DFT results

According to r2SCAN+D3(BJ), C₁₈H₁₀Br₂N₂O₄ (P2₁/c) (at 2 GPa) (remark: doubtful: the cell's symmetry or starting geometry may have kept it from a lower structure) has a softest optical mode frequency at q = 0 (negative if unstable) of 40.18 1/cm.
At the PET-OMat-S (machine-learned potential) level, AlCu₆Ti (Pmm2) shows a softest optical mode frequency at q = 0 (negative if unstable) of 95.58 1/cm.
According to PET-MAD-S 1.6 (machine-learned potential), AuNb₆Zr (Amm2) has a softest optical mode frequency at q = 0 (negative if unstable) of 89.90 1/cm.
At the DFT (PBEsol) level, TiTlAg₃S₄ (P4̄3m) shows a softest optical mode frequency at q = 0 (negative if unstable) of 40.36 1/cm, a relative permittivity εr (electronic contribution, averaged over directions) of 6.652, a long-wavelength refractive index n∞ averaged over polarisation directions of 2.579 and a linear birefringence (e-ray index minus o-ray index) of 0.000.
According to DFT (PBEsol), Ni₂FeTa (P4/mmm) has a softest optical mode frequency at q = 0 (negative if unstable) of 160.7 1/cm.
According to rVV10, CuNi₂S₆ (C2/m) has a softest optical mode frequency at q = 0 (negative if unstable) of 49.30 1/cm.
At the DFT (PBEsol) level, gamma-TiAl (P4/mmm) (+2.25% uniaxial strain along [110]) shows a softest optical mode frequency at q = 0 (negative if unstable) of 261.4 1/cm.
According to Stillinger-Weber (force field), Cd2HgS2Te (Cm) has a softest optical mode frequency at q = 0 (negative if unstable) of 69.96 1/cm.
According to hybrid DFT (HSE06), V2RuNi3 (P4/mmm) has a softest optical mode frequency at q = 0 (negative if unstable) of 97.04 1/cm.
At the optB88-vdW level, Au₃AsSeS₂ (Cm) shows a softest optical mode frequency at q = 0 (negative if unstable) of -63.48 1/cm.
According to DFT (PBEsol), CdBaPCl (R3m) has a softest optical mode frequency at q = 0 (negative if unstable) of 73.88 1/cm, a relative permittivity εr (electronic contribution, averaged over directions) of 7.162 and a long-wavelength refractive index n∞ averaged over polarisation directions of 2.676.
According to MACE-MPA-0 (machine-learned potential), Al₅Ni₄Ta (P4/mmm) has a softest optical mode frequency at q = 0 (negative if unstable) of 71.84 1/cm.
At the SevenNet-0 (machine-learned potential) level, Y3Cr5O12 (Ia-3d) shows a softest optical mode frequency at q = 0 (negative if unstable) of 61.60 1/cm.
At the SevenNet-0 (machine-learned potential) level, Al₄Ru₂PtCo (P4mm) shows a softest optical mode frequency at q = 0 (negative if unstable) of 59.33 1/cm.
At the DFT (PBEsol) level, Co2InGe (Fm-3m) shows a softest optical mode frequency at q = 0 (negative if unstable) of 159.2 1/cm.
According to MACE-MPA-0 (machine-learned potential), SnCr₇ (Pm3̄) has a softest optical mode frequency at q = 0 (negative if unstable) of 100.5 1/cm.
According to DFT (PBEsol), murdochite-type MnMg₆O₈ has a softest optical mode frequency at q = 0 (negative if unstable) of 213.9 1/cm.
According to SevenNet-0 (machine-learned potential), Cd₃IrTa₄ (Pmmm) (remark: doubtful: it relaxed to a cell whose proportions differ from the given one's by over 8%) has a softest optical mode frequency at q = 0 (negative if unstable) of -39.43 1/cm.
At the PET-MAD-S 1.6 (machine-learned potential) level, InNa₅F₈ (I4̄) shows a softest optical mode frequency at q = 0 (negative if unstable) of 86.51 1/cm.
At the DFT (PBEsol) level, CdLiKS₂ (C2/m) shows a softest optical mode frequency at q = 0 (negative if unstable) of 43.68 1/cm, a relative permittivity εr (electronic contribution, averaged over directions) of 4.297 and a long-wavelength refractive index n∞ averaged over polarisation directions of 2.073.
At the MACE-MPA-0 (machine-learned potential) level, Pt₃FeB₄ (Pmm2) shows a softest optical mode frequency at q = 0 (negative if unstable) of -166.4 1/cm.
According to DFT (PBEsol), ZrKTe₂ (R3m) has a softest optical mode frequency at q = 0 (negative if unstable) of 93.51 1/cm.
At the r2SCAN+D3(BJ) level, C₁₄H₁₀Ga₂Cl₄O₄ (P1̄) shows a softest optical mode frequency at q = 0 (negative if unstable) of 45.28 1/cm.
According to PET-OMat-S (machine-learned potential), Al₂NiCo (Pmma) has a softest optical mode frequency at q = 0 (negative if unstable) of 82.74 1/cm.
At the PET-OMAD-S (machine-learned potential) level, AlInPSb (P4̄m2) shows a softest optical mode frequency at q = 0 (negative if unstable) of 48.85 1/cm.
At the MACE-MPA-0 (machine-learned potential) level, SrFeAlSe4 (P4/nbm) shows a softest optical mode frequency at q = 0 (negative if unstable) of 46.81 1/cm.
At the N12 level, KTlBr2 (R-3m) shows a softest optical mode frequency at q = 0 (negative if unstable) of 42.35 1/cm, a relative permittivity εr (electronic contribution, averaged over directions) of 3.301, a long-wavelength refractive index n∞ averaged over polarisation directions of 1.817 and a linear birefringence (e-ray index minus o-ray index) of -0.049.
At the GAM level, AlZnHf₂ (Pmmm) shows a softest optical mode frequency at q = 0 (negative if unstable) of 94.58 1/cm.
According to SevenNet-l3i5 (machine-learned potential), TaLa₂SrO₆ (R3̄) has a softest optical mode frequency at q = 0 (negative if unstable) of 95.15 1/cm.
According to PET-OMat-S (machine-learned potential), Mn₄Se₂STe (I4̄2m) (remark: not the ground state) has a softest optical mode frequency at q = 0 (negative if unstable) of 59.80 1/cm.
According to DFT (PBEsol), Al₃Ni (Pmmm) (+1.6% biaxial strain in the (001) plane, other dimensions held) has a softest optical mode frequency at q = 0 (negative if unstable) of 121.4 1/cm.
According to MACE-MPA-0 (machine-learned potential), MnNb₁₅ (Cmmm) has a softest optical mode frequency at q = 0 (negative if unstable) of 79.98 1/cm.